At the r²SCAN + transition-state theory level, interstitial H in amorphous In-Ga-Zn oxide (In:Ga:Zn = 5:1:3) (168-atom sample no. 2) (remark: a learned potential made the glass; not checked against measurements) shows a H/D diffusivity ratio, D_H/D_D, at 100 °C of 2.2, a H/D diffusivity ratio, D_H/D_D, at 200 °C of 1.8 and a H/D diffusivity ratio, D_H/D_D, at 300 °C of 1.6.